When cadmium on the indium site (Cd_In) in bixbyite indium oxide (In site with C2 symmetry, charge state -1) is calculated with r²SCAN, the Cd self-force constant along the softest principal axis is 7.4 eV/Å², the Cd self-force constant in the principal direction of intermediate stiffness is 11.1 eV/Å² and the largest eigenvalue of the on-site force-constant matrix of Cd is 13.7 eV/Å².